Computed values

## HfSe5Te3W3 [No. 156]
r²SCAN+rVV10 results
electronic DOS in a window of about ±0.4 eV centered on the Fermi energy: 0.447 states/eV per atom